According to transition-state theory on r2SCAN+rVV10 (no better than guessing on published processes), the initial uptake of tricarbonyl(trimethylenemethane)ruthenium after the inhibitor butanal (100 Pa; a layer with a one-molecule gap in each cell wherever it stays) on bare (001)-oriented C54 TiSi<sub>2</sub> compared to amorphous SiO<sub>2</sub> having 4.1 OH sites per square nanometer (precursor at 10 Pa) (remark: this method missed its lab check on sticking probabilities; first steps on ideal surfaces, not a film's selectivity; one patch of a glass that a learned potential made; the limits are for a further step that takes 1 s or no time; the reference surface relaxed to a lower form; the slab has a lower form; this approach missed its lab check on selectivity; uptake on TiSi2(001) may be too low) has a lower limit of log10 of the uptake rate on TiSi2(001) over that on SiO2 (250 °C) of -9.1 and a upper limit of log10 of the uptake rate on TiSi2(001) over that on SiO2 (250 °C) of -7.6.